Simulation summary

Crystal  Space group  Theory  Remark  Result
orthorhombic BaCu₃O₄  Cmmm  HSE  -  highest magnetic moment on any atom 0.69 μ_B; magnetization 0.00 T; energy change from FM to the most stable non-FM ordering -103 meV per magnetic atom
trigonal Ag₃O₂Zn  P3̄m1  r²SCAN  the magnetic order is undecided  highest magnetic moment on any atom 0.09 μ_B; magnetization 0.03 T; magnitude of the spin polarisation P at the Fermi energy 58 %
orthorhombic FeNi₂Y₂  Cmce  r²SCAN  -  highest magnetic moment on any atom 2.77 μ_B; magnetization 0.00 T; magnitude of the spin polarisation P at the Fermi energy 0.00 %; energy change from FM to the most stable non-FM ordering -107 meV per magnetic atom
tetragonal B₄Be₄Cr₂W  I4/mmm  r²SCAN  the magnetic order is undecided  highest magnetic moment on any atom 1.41 μ_B; magnetization 0.00 T; magnitude of the spin polarisation P at the Fermi energy 0.00 %; energy change from FM to the most stable non-FM ordering -1 meV per magnetic atom
KMn2F6  Fm-3m  r2SCAN+U  -  highest magnetic moment on any atom 3.88 μ_B; magnetization 0.81 T; magnitude of the spin polarisation P at the Fermi energy 100 %; energy change from FM to the most stable non-FM ordering 26 meV per magnetic atom
orthorhombic Ag₂FeMg  Pmma  r²SCAN  the magnetic order is undecided  highest magnetic moment on any atom 3.04 μ_B; magnetization 0.00 T; magnitude of the spin polarisation P at the Fermi energy 0.00 %; energy change from FM to the most stable non-FM ordering -1 meV per magnetic atom
monoclinic CrS₄Zn₂  C2/m  r2SCAN+rVV10  -  highest magnetic moment on any atom 2.78 μ_B; magnetization 0.00 T; energy change from FM to the most stable non-FM ordering -10 meV per magnetic atom
trigonal AlCu₅FeGa₃O₁₃Sc₂  P3m1  r2SCAN+U  -  highest magnetic moment on any atom 4.01 μ_B; energy change from FM to the most stable non-FM ordering -9 meV per magnetic atom
tetragonal CeCl₆Mn  P4₂nm  r2SCAN+U  -  highest magnetic moment on any atom 4.47 μ_B; magnetization 0.26 T; energy change from FM to the most stable non-FM ordering 1 meV per magnetic atom
rhombohedral Ag₄O₅Ru  R3̄m  r²SCAN  -  highest magnetic moment on any atom 0.89 μ_B; magnetization 0.00 T; magnitude of the spin polarisation P at the Fermi energy 0.00 %; energy change from FM to the most stable non-FM ordering -5 meV per magnetic atom
tetragonal Ga₅MnTi₂  P4/mmm  GGA-PBEsol  -  highest magnetic moment on any atom 1.60 μ_B; magnetization 0.00 T; magnitude of the spin polarisation P at the Fermi energy 0.00 %; energy change from FM to the most stable non-FM ordering -9 meV per magnetic atom
Co2RhBi3  P63/mcm  r2SCAN+rVV10  -  highest magnetic moment on any atom 1.55 μ_B; magnetization 0.26 T; magnitude of the spin polarisation P at the Fermi energy 8 %; energy change from FM to the most stable non-FM ordering 43 meV per magnetic atom
tetragonal AlMnN₂  I4̄2d  r²SCAN  the magnetic order is undecided  highest magnetic moment on any atom 3.08 μ_B; magnetization 0.00 T; magnitude of the spin polarisation P at the Fermi energy 0.00 %
CaLaNiFeO6  Pc  r2SCAN+U  -  highest magnetic moment on any atom 3.18 μ_B; magnetization 0.52 T; magnitude of the spin polarisation P at the Fermi energy 100 %; energy change from FM to the most stable non-FM ordering 69 meV per magnetic atom
4H-BaO₃Rh  P6₃/mmc  GGA-PBEsol  the magnetic order is undecided  highest magnetic moment on any atom 0.29 μ_B; magnetization 0.10 T; magnitude of the spin polarisation P at the Fermi energy 22 %; energy change from FM to the most stable non-FM ordering 2 meV per magnetic atom
orthorhombic CoGa₂Mn₃  Cmmm  r²SCAN  -  highest magnetic moment on any atom 3.58 μ_B; magnetization 1.76 T; magnitude of the spin polarisation P at the Fermi energy 8 %; energy change from FM to the most stable non-FM ordering 43 meV per magnetic atom
rhombohedral F₉Mn₂Na₉O₃Zn  R3m  r2SCAN+U  -  highest magnetic moment on any atom 3.99 μ_B; magnetization 0.00 T; energy change from FM to the most stable non-FM ordering -124 meV per magnetic atom
rhombohedral O₃TiV  R3̄  r2SCAN+U  -  highest magnetic moment on any atom 2.05 μ_B; magnetization 0.00 T; energy change from FM to the most stable non-FM ordering -211 meV per magnetic atom
hexagonal Fe₁₇Zr₂  P6₃/mmc  r²SCAN  -  highest magnetic moment on any atom 2.88 μ_B; magnetization 1.96 T; magnitude of the spin polarisation P at the Fermi energy 39 %; energy change from FM to the most stable non-FM ordering 85 meV per magnetic atom
Ta2NbO8  Cmm2  r²SCAN  the magnetic order is undecided  highest magnetic moment on any atom 0.27 μ_B; magnetization 0.07 T; magnitude of the spin polarisation P at the Fermi energy 86 %; energy change from FM to the most stable non-FM ordering 1 meV per magnetic atom
monoclinic Fe₅O₈  C2/m  r2SCAN+U  -  highest magnetic moment on any atom 3.89 μ_B; magnetization 0.33 T; energy change from FM to the most stable non-FM ordering -262 meV per magnetic atom
Ga2VO4  Imma  r2SCAN+U  -  highest magnetic moment on any atom 2.15 μ_B; magnetization 0.00 T; magnitude of the spin polarisation P at the Fermi energy 0.00 %; energy change from FM to the most stable non-FM ordering -119 meV per magnetic atom
monoclinic F₄NaO₃SV  P2₁/m  r2SCAN+U  the magnetic order is undecided  highest magnetic moment on any atom 1.50 μ_B; magnetization 0.15 T; energy change from FM to the most stable non-FM ordering 0.0 meV per magnetic atom
monoclinic GeSc₂Y  P2₁/c  r²SCAN  the magnetic order is undecided  highest magnetic moment on any atom 0.36 μ_B; magnetization 0.16 T; magnitude of the spin polarisation P at the Fermi energy 35 %; energy change from FM to the most stable non-FM ordering 1 meV per magnetic atom
triclinic Cu₂GeO₆Zr  P1̄  r²SCAN  -  highest magnetic moment on any atom 0.60 μ_B; magnetization 0.00 T; energy change from FM to the most stable non-FM ordering -43 meV per magnetic atom
monoclinic LaMgN₃Ni  P2₁/m  r²SCAN  the magnetic order is undecided  highest magnetic moment on any atom 0.75 μ_B; magnetization 0.11 T; magnitude of the spin polarisation P at the Fermi energy 99 %; energy change from FM to the most stable non-FM ordering 0.0 meV per magnetic atom
Al5GeV3SiO16  P1  HSE  -  highest magnetic moment on any atom 1.50 μ_B; magnetization 0.00 T; energy change from FM to the most stable non-FM ordering -16 meV per magnetic atom
cubic C₃Nb₃Y  Pm3̄m  r²SCAN  the magnetic order is undecided  highest magnetic moment on any atom 0.16 μ_B; magnetization 0.12 T; magnitude of the spin polarisation P at the Fermi energy 5 %; energy change from FM to the most stable non-FM ordering 4 meV per magnetic atom
trigonal CrH₆K₂Li  P3̄m1  r²SCAN  -  highest magnetic moment on any atom 2.13 μ_B; magnetization 0.00 T; energy change from FM to the most stable non-FM ordering -2 meV per magnetic atom
rhombohedral Bi₂LiO₆Os  R3  HSE  -  highest magnetic moment on any atom 1.37 μ_B; magnetization 0.00 T; energy change from FM to the most stable non-FM ordering -29 meV per magnetic atom
monoclinic Ca₃N₈SrTi₃V  P2₁/m  r²SCAN  -  highest magnetic moment on any atom 0.61 μ_B; magnetization 0.00 T; magnitude of the spin polarisation P at the Fermi energy 0.00 %; energy change from FM to the most stable non-FM ordering -10 meV per magnetic atom
orthorhombic NaNi₃O₆  Pmm2  r2SCAN+U+rVV10  the magnetic order is undecided  highest magnetic moment on any atom 0.92 μ_B; magnetization 0.00 T; energy change from FM to the most stable non-FM ordering 0.0 meV per magnetic atom